Relaxed structures from a DFT study of interstitial Ni at the perfect basal screw dislocation in GaN (P63mc)

They can include metastable forms and reference structures, such as a clean host or a free molecule. Learned potentials proposed many of the starting structures, and made any amorphous part.

The defect in the perfect supercell (Ga288N288Ni), relaxed in r2SCAN:
577
Lattice="16.5425 -15.5511 0 16.5425 15.5511 0 0 0 12.7345" pbc="T T T"
Ga 9.192 -7.782 -0.001
N 9.194 -5.829 0.001
Ga 7.357 -5.193 0.004
N 7.36 -3.24 0.006
N 12.866 -3.228 0.002
Ga 3.671 -2.607 0.011
Ga 9.195 -2.596 0.004
Ga 14.705 -2.591 0
N 3.674 -0.65 0.015
N 9.193 -0.643 0.005
N 14.705 -0.639 0.001
Ga 7.354 -0.005 0.009
Ga 12.868 -0.003 0.002
Ga 18.381 -0.004 0
N 7.351 1.949 0.003
N 12.865 1.949 0.002
N 18.381 1.948 0.001
Ga 9.188 2.587 0.003
Ga 14.703 2.585 0.002
Ga 20.219 2.584 0
N 9.189 4.54 0
N 14.702 4.537 0.002
N 20.219 4.537 0.001
Ga 7.351 5.18 -0.001
Ga 12.863 5.175 0.001
Ga 18.38 5.171 0.002
N 12.863 7.126 0.001
N 18.38 7.123 0.005
N 23.897 7.126 0
Ga 9.189 7.771 -0.001
Ga 14.701 7.759 -0.001
Ga 20.221 7.752 0.001
N 20.223 9.7 0.001
Ga 12.862 10.357 -0.001
N 17.303 14.742 1.379
N 15.61 -13.557 1.545
Ga 17.431 -12.702 1.455
N 17.44 -10.83 1.539
N 11.947 -11.006 1.584
Ga 21.14 -10.35 1.587
Ga 15.579 -10.306 1.572
N 10.11 -8.419 1.59
N 15.606 -8.368 1.583
N 21.139 -8.399 1.583
Ga 11.946 -7.774 1.588
Ga 17.461 -7.767 1.585
Ga 22.978 -7.772 1.589
N 6.445 -5.843 1.596
N 11.948 -5.822 1.591
N 17.461 -5.812 1.587
N 22.978 -5.82 1.59
Ga 10.111 -5.188 1.593
Ga 15.623 -5.178 1.588
Ga 21.141 -5.179 1.59
Ga 26.651 -5.189 1.59
N 4.618 -3.277 1.579
N 10.111 -3.235 1.596
N 15.624 -3.226 1.591
N 21.139 -3.227 1.59
N 26.649 -3.236 1.589
Ga 6.445 -2.6 1.595
Ga 11.948 -2.592 1.594
Ga 17.462 -2.592 1.59
Ga 22.977 -2.594 1.59
Ga 28.487 -2.599 1.589
N 6.436 -0.646 1.598
N 11.949 -0.641 1.594
N 17.462 -0.639 1.591
N 22.975 -0.641 1.589
N 28.481 -0.643 1.587
Ga 4.586 -0.01 1.609
Ga 10.112 -0.004 1.595
Ga 15.624 -0.003 1.592
Ga 21.138 -0.005 1.591
Ga 26.646 -0.005 1.589
Ga 32.064 -0.035 1.558
N 4.587 1.943 1.591
N 10.107 1.948 1.594
N 15.623 1.949 1.593
N 21.138 1.948 1.591
N 26.651 1.949 1.587
Ga 6.426 2.585 1.594
Ga 11.945 2.586 1.594
Ga 17.461 2.584 1.593
Ga 22.976 2.584 1.59
Ga 28.489 2.59 1.583
N 6.431 4.541 1.589
N 11.944 4.537 1.593
N 17.461 4.537 1.595
N 22.977 4.536 1.591
Ga 10.107 5.177 1.592
Ga 15.622 5.172 1.593
Ga 21.139 5.171 1.593
Ga 26.652 5.179 1.588
N 10.107 7.13 1.591
N 15.622 7.125 1.593
N 21.141 7.124 1.596
Ga 11.944 7.766 1.592
Ga 17.461 7.76 1.597
Ga 22.982 7.757 1.594
N 11.944 9.718 1.591
N 17.462 9.716 1.602
Ga 15.608 10.331 1.595
Ga 21.15 10.325 1.585
N 15.595 12.27 1.594
Ga 17.441 12.873 1.579
Ni 1.086 0.788 2.231
N 18.338 -13.291 3.128
Ga 14.715 -12.954 3.162
N 14.706 -10.993 3.171
N 20.235 -10.973 3.18
Ga 12.864 -10.366 3.178
Ga 18.385 -10.356 3.186
N 12.863 -8.412 3.18
N 18.382 -8.396 3.179
N 23.894 -8.417 3.181
Ga 9.193 -7.783 3.183
Ga 14.695 -7.754 3.182
Ga 20.22 -7.768 3.18
N 9.195 -5.83 3.186
N 14.702 -5.806 3.182
N 20.221 -5.815 3.18
N 25.733 -5.828 3.183
Ga 7.357 -5.197 3.189
Ga 12.864 -5.179 3.183
Ga 18.381 -5.18 3.18
Ga 23.896 -5.185 3.182
N 7.356 -3.242 3.192
N 12.866 -3.228 3.185
N 18.381 -3.227 3.182
N 23.895 -3.233 3.182
N 29.4 -3.245 3.183
Ga 3.765 -2.729 3.206
Ga 9.195 -2.598 3.189
Ga 14.705 -2.592 3.183
Ga 20.219 -2.592 3.182
Ga 25.733 -2.597 3.182
N 31.223 -0.664 3.189
N 9.198 -0.646 3.188
N 14.705 -0.64 3.184
N 20.219 -0.64 3.182
N 25.73 -0.644 3.181
Ga 7.361 -0.009 3.189
Ga 12.868 -0.004 3.185
Ga 18.381 -0.004 3.183
Ga 23.894 -0.005 3.182
Ga 29.395 -0.006 3.186
N 7.35 1.945 3.185
N 12.865 1.949 3.185
N 18.38 1.948 3.184
N 23.895 1.948 3.181
N 29.414 1.95 3.173
Ga 3.661 2.613 3.17
Ga 9.188 2.586 3.186
Ga 14.703 2.585 3.185
Ga 20.219 2.583 3.183
Ga 25.734 2.585 3.179
N 9.188 4.539 3.184
N 14.702 4.538 3.186
N 20.219 4.536 3.185
N 25.735 4.538 3.18
Ga 7.35 5.18 3.182
Ga 12.862 5.173 3.185
Ga 18.381 5.171 3.186
Ga 23.897 5.171 3.183
N 12.861 7.124 3.185
N 18.382 7.125 3.189
N 23.9 7.123 3.185
Ga 9.189 7.77 3.183
Ga 14.699 7.752 3.186
Ga 20.222 7.757 3.189
N 14.694 9.7 3.189
N 20.228 9.715 3.194
Ga 18.385 10.341 3.195
Ga 12.86 10.354 3.184
N 18.4 12.322 3.213
Ga 14.698 12.933 3.184
N 3.881 -0.786 3.263
Ga 2.067 -0.475 3.512
Ga 32.202 -0.011 4.746
N 15.626 -13.606 4.761
Ga 17.451 -12.921 4.758
N 11.947 -11.01 4.768
N 17.449 -10.959 4.785
Ga 21.142 -10.357 4.773
Ga 15.616 -10.346 4.769
N 10.11 -8.42 4.775
N 15.617 -8.395 4.768
N 21.14 -8.404 4.774
Ga 11.946 -7.777 4.773
Ga 17.461 -7.767 4.769
Ga 22.978 -7.774 4.774
N 6.451 -5.847 4.783
N 11.949 -5.824 4.775
N 17.461 -5.814 4.772
N 22.978 -5.822 4.773
Ga 10.111 -5.189 4.778
Ga 15.624 -5.178 4.774
Ga 21.14 -5.182 4.772
Ga 26.651 -5.19 4.775
N 4.631 -3.291 4.826
N 10.112 -3.236 4.781
N 15.624 -3.226 4.775
N 21.139 -3.23 4.773
N 26.65 -3.237 4.774
Ga 6.458 -2.61 4.797
Ga 11.949 -2.593 4.778
Ga 17.462 -2.591 4.773
Ga 22.977 -2.595 4.773
Ga 28.487 -2.6 4.775
N 6.492 -0.657 4.809
N 11.951 -0.641 4.778
N 17.462 -0.639 4.774
N 22.975 -0.642 4.773
N 28.482 -0.647 4.775
Ga 4.681 -0.008 4.844
Ga 10.114 -0.005 4.78
Ga 15.624 -0.003 4.776
Ga 21.137 -0.005 4.774
Ga 26.648 -0.005 4.774
N 4.594 1.94 4.767
N 10.108 1.948 4.777
N 15.622 1.949 4.777
N 21.138 1.948 4.775
N 26.653 1.948 4.77
Ga 6.433 2.59 4.776
Ga 11.946 2.585 4.777
Ga 17.461 2.584 4.776
Ga 22.976 2.583 4.773
Ga 28.493 2.587 4.765
N 6.434 4.542 4.776
N 11.944 4.537 4.777
N 17.461 4.536 4.777
N 22.977 4.536 4.775
Ga 10.107 5.178 4.775
Ga 15.622 5.172 4.778
Ga 21.14 5.17 4.776
Ga 26.652 5.177 4.772
N 10.107 7.131 4.775
N 15.623 7.124 4.78
N 21.142 7.123 4.78
Ga 11.945 7.766 4.777
Ga 17.461 7.757 4.782
Ga 22.985 7.754 4.779
N 11.945 9.719 4.779
N 17.463 9.715 4.788
Ga 15.608 10.326 4.781
Ga 21.155 10.317 4.803
N 15.6 12.274 4.781
Ga 17.439 12.829 4.856
N 0.91 -0.785 4.961
N 18.378 -13.608 6.347
Ga 14.704 -12.966 6.349
N 31.256 -0.644 6.349
N 14.701 -11.008 6.355
N 20.217 -11.007 6.361
Ga 12.865 -10.37 6.36
Ga 18.381 -10.349 6.363
N 12.866 -8.416 6.364
N 18.384 -8.398 6.363
N 23.895 -8.417 6.365
Ga 9.193 -7.784 6.368
Ga 14.702 -7.769 6.363
Ga 20.221 -7.767 6.364
N 9.197 -5.831 6.371
N 14.704 -5.817 6.365
N 20.22 -5.816 6.364
N 25.733 -5.827 6.367
Ga 7.361 -5.198 6.378
Ga 12.866 -5.184 6.367
Ga 18.381 -5.18 6.363
Ga 23.895 -5.186 6.366
N 7.368 -3.246 6.387
N 12.867 -3.231 6.369
N 18.381 -3.227 6.365
N 23.895 -3.234 6.365
N 29.407 -3.239 6.367
Ga 3.689 -2.621 6.392
Ga 9.202 -2.599 6.377
Ga 14.705 -2.591 6.367
Ga 20.219 -2.593 6.364
Ga 25.732 -2.597 6.365
N 3.694 -0.659 6.393
N 9.213 -0.647 6.381
N 14.705 -0.64 6.368
N 20.218 -0.641 6.365
N 25.729 -0.644 6.364
Ga 7.386 -0.003 6.394
Ga 12.868 -0.004 6.37
Ga 18.38 -0.004 6.366
Ga 23.893 -0.006 6.365
Ga 29.416 -0.006 6.358
N 7.355 1.949 6.37
N 12.865 1.949 6.369
N 18.38 1.948 6.367
N 23.895 1.947 6.364
N 29.408 1.948 6.357
Ga 3.673 2.589 6.358
Ga 9.193 2.589 6.37
Ga 14.703 2.585 6.369
Ga 20.218 2.584 6.367
Ga 25.733 2.585 6.361
N 9.191 4.541 6.369
N 14.702 4.537 6.369
N 20.219 4.536 6.369
N 25.734 4.538 6.363
Ga 7.353 5.181 6.367
Ga 12.864 5.175 6.369
Ga 18.379 5.17 6.37
Ga 23.896 5.172 6.368
N 12.863 7.126 6.369
N 18.38 7.122 6.374
N 23.899 7.124 6.373
Ga 20.223 7.745 6.378
Ga 9.19 7.771 6.367
Ga 14.701 7.758 6.374
N 14.699 9.709 6.379
N 20.228 9.692 6.387
Ga 18.392 10.317 6.396
Ga 12.864 10.359 6.37
N 18.405 12.26 6.419
Ga 14.7 12.954 6.371
Ga 1.855 -0.007 6.452
N 15.623 -13.602 7.942
Ga 17.459 -12.955 7.936
N 17.46 -11.002 7.946
Ga 15.621 -10.365 7.945
N 28.49 -0.644 7.949
Ga 28.488 2.587 7.947
N 11.945 -11.01 7.95
Ga 21.138 -10.368 7.952
N 10.111 -8.42 7.959
N 15.623 -8.411 7.951
N 21.139 -8.414 7.954
Ga 11.947 -7.778 7.955
Ga 17.46 -7.765 7.95
Ga 22.976 -7.778 7.956
N 6.439 -5.835 7.967
N 11.95 -5.825 7.958
N 17.461 -5.814 7.955
N 22.976 -5.824 7.957
Ga 10.113 -5.19 7.963
Ga 15.623 -5.178 7.955
Ga 21.139 -5.182 7.956
Ga 26.652 -5.189 7.958
N 4.607 -3.246 7.982
N 10.117 -3.237 7.968
N 15.624 -3.227 7.958
N 21.138 -3.23 7.956
N 26.651 -3.236 7.957
Ga 6.443 -2.602 7.973
Ga 11.952 -2.595 7.963
Ga 17.462 -2.59 7.956
Ga 22.976 -2.595 7.956
Ga 28.489 -2.597 7.958
N 0.917 -0.655 7.999
N 6.447 -0.647 7.973
N 11.956 -0.642 7.964
N 17.462 -0.639 7.958
N 22.973 -0.643 7.955
Ga 4.611 -0.006 7.985
Ga 10.121 -0.003 7.971
Ga 15.624 -0.003 7.959
Ga 21.136 -0.005 7.956
Ga 26.652 -0.006 7.952
Ga 32.165 -0.008 7.951
N 4.596 1.948 7.954
N 10.111 1.949 7.963
N 15.622 1.949 7.96
N 21.137 1.948 7.958
N 26.65 1.948 7.953
Ga 6.434 2.589 7.96
Ga 11.948 2.587 7.962
Ga 17.461 2.583 7.96
Ga 22.975 2.583 7.956
N 6.433 4.542 7.958
N 11.946 4.539 7.961
N 17.46 4.535 7.962
N 22.977 4.535 7.958
Ga 10.109 5.179 7.96
Ga 15.621 5.171 7.963
Ga 21.139 5.169 7.963
Ga 26.651 5.178 7.955
N 10.109 7.132 7.959
N 15.621 7.122 7.965
N 21.142 7.119 7.968
Ga 11.946 7.769 7.961
Ga 17.459 7.754 7.97
Ga 22.978 7.763 7.963
N 11.946 9.722 7.961
N 17.457 9.704 7.978
Ga 15.623 10.355 7.965
Ga 21.144 10.351 7.974
N 15.625 12.31 7.961
Ga 17.465 12.943 7.985
N 18.384 -13.594 9.52
Ga 14.698 -12.96 9.529
N 14.701 -11.004 9.536
N 20.219 -11.003 9.546
Ga 12.864 -10.368 9.54
Ga 18.381 -10.356 9.53
N 12.866 -8.414 9.546
N 18.382 -8.403 9.539
N 23.895 -8.417 9.548
Ga 9.191 -7.782 9.55
Ga 14.702 -7.77 9.541
Ga 20.221 -7.77 9.544
N 14.704 -5.818 9.546
N 20.22 -5.818 9.547
N 25.732 -5.827 9.549
Ga 12.867 -5.184 9.549
Ga 18.383 -5.176 9.544
Ga 23.895 -5.187 9.548
N 18.382 -3.225 9.547
N 23.893 -3.234 9.547
N 29.409 -3.237 9.55
Ga 20.22 -2.591 9.547
Ga 25.731 -2.597 9.547
N 20.219 -0.639 9.549
N 25.726 -0.645 9.54
N 31.241 -0.643 9.54
Ga 23.891 -0.005 9.545
Ga 29.404 -0.005 9.542
N 23.892 1.947 9.547
N 29.403 1.95 9.539
Ga 3.677 2.594 9.546
Ga 25.728 2.587 9.542
N 25.731 4.539 9.545
Ga 7.352 5.181 9.549
Ga 23.894 5.175 9.55
Ga 9.19 7.771 9.55
N 9.193 -5.829 9.553
Ga 7.356 -5.192 9.558
N 7.359 -3.239 9.563
N 12.869 -3.231 9.553
Ga 3.678 -2.601 9.568
Ga 9.195 -2.597 9.558
Ga 14.706 -2.59 9.55
N 3.681 -0.645 9.567
N 9.196 -0.644 9.558
N 14.707 -0.639 9.552
Ga 1.842 0.004 9.563
Ga 7.359 -0.005 9.565
Ga 12.87 -0.003 9.555
Ga 18.381 -0.004 9.55
N 7.353 1.948 9.553
N 12.866 1.949 9.554
N 18.38 1.948 9.552
Ga 9.191 2.588 9.553
Ga 14.703 2.585 9.553
Ga 20.218 2.582 9.551
N 9.19 4.541 9.551
N 14.702 4.536 9.553
N 20.219 4.533 9.553
Ga 12.865 5.177 9.553
Ga 18.381 5.169 9.554
N 12.865 7.13 9.552
N 18.383 7.12 9.557
N 23.897 7.128 9.554
Ga 14.702 7.766 9.555
Ga 20.22 7.761 9.557
N 14.703 9.72 9.556
N 20.22 9.714 9.561
Ga 12.866 10.361 9.552
Ga 18.381 10.353 9.564
N 18.385 12.305 9.571
Ga 14.705 12.955 9.553
N 15.617 -13.592 11.117
Ga 17.452 -12.936 11.09
N 11.941 -11.006 11.13
N 17.456 -10.98 11.118
Ga 21.142 -10.362 11.135
Ga 15.617 -10.35 11.124
N 10.108 -8.418 11.141
N 15.622 -8.398 11.134
N 21.14 -8.409 11.135
Ga 11.944 -7.775 11.136
Ga 17.458 -7.752 11.123
Ga 22.979 -7.776 11.139
N 6.436 -5.833 11.148
N 11.948 -5.822 11.14
N 17.46 -5.804 11.134
N 22.977 -5.823 11.14
Ga 10.111 -5.188 11.144
Ga 15.622 -5.174 11.136
Ga 21.141 -5.178 11.137
Ga 26.65 -5.189 11.141
N 10.113 -3.235 11.148
N 15.624 -3.223 11.141
N 21.139 -3.227 11.139
N 26.647 -3.237 11.139
Ga 11.95 -2.593 11.144
Ga 17.463 -2.591 11.141
Ga 22.977 -2.594 11.139
Ga 28.484 -2.598 11.138
N 0.917 -0.636 11.123
N 11.95 -0.641 11.145
N 17.463 -0.639 11.142
N 22.975 -0.642 11.139
N 28.467 -0.646 11.122
Ga 10.112 -0.003 11.149
Ga 15.625 -0.003 11.144
Ga 21.138 -0.005 11.141
Ga 26.637 -0.004 11.131
Ga 32.162 0 11.133
N 10.108 1.949 11.146
N 15.623 1.949 11.145
N 21.138 1.947 11.143
N 26.643 1.949 11.134
N 4.597 1.951 11.14
Ga 6.434 2.589 11.144
Ga 11.946 2.587 11.145
Ga 17.461 2.583 11.144
Ga 22.976 2.584 11.14
Ga 28.478 2.592 11.126
N 6.434 4.543 11.141
N 11.945 4.539 11.144
N 17.46 4.535 11.145
N 22.977 4.536 11.141
Ga 10.108 5.179 11.143
Ga 15.622 5.171 11.144
Ga 21.139 5.17 11.143
Ga 26.647 5.18 11.136
N 10.108 7.131 11.142
N 15.621 7.122 11.144
N 21.141 7.122 11.145
Ga 11.945 7.768 11.143
Ga 17.459 7.757 11.146
Ga 22.977 7.765 11.145
N 11.944 9.721 11.142
N 17.457 9.707 11.148
Ga 15.623 10.358 11.147
Ga 21.141 10.356 11.15
N 15.625 12.313 11.146
N 4.599 -3.242 11.156
Ga 6.436 -2.6 11.152
N 6.437 -0.646 11.153
Ga 4.6 -0.004 11.159
Ga 17.463 12.96 11.158
N 18.374 -13.541 12.671
Ga 14.681 -12.945 12.697
N 14.693 -10.987 12.713
N 20.218 -10.988 12.729
Ga 12.854 -10.361 12.721
Ga 18.397 -10.298 12.679
N 12.861 -8.408 12.728
N 18.388 -8.363 12.711
N 23.894 -8.417 12.732
Ga 14.695 -7.755 12.72
Ga 20.229 -7.753 12.725
N 14.702 -5.807 12.727
N 20.224 -5.806 12.73
N 25.732 -5.827 12.733
Ga 12.864 -5.179 12.732
Ga 18.381 -5.178 12.73
Ga 23.896 -5.185 12.732
N 18.381 -3.226 12.732
N 23.894 -3.233 12.732
N 29.4 -3.242 12.731
Ga 20.22 -2.593 12.732
Ga 25.732 -2.596 12.731
N 20.219 -0.64 12.733
N 25.729 -0.643 12.73
N 31.184 -0.647 12.691
Ga 1.834 0.006 12.719
Ga 23.893 -0.005 12.732
Ga 29.369 0.001 12.712
N 23.894 1.948 12.732
N 29.39 1.955 12.716
Ga 3.675 2.603 12.727
Ga 25.732 2.586 12.729
N 25.734 4.54 12.73
Ga 23.896 5.174 12.733
N 14.698 9.709 12.731
Ga 18.386 10.334 12.733
N 18.39 12.275 12.731
Ga 14.695 12.949 12.733
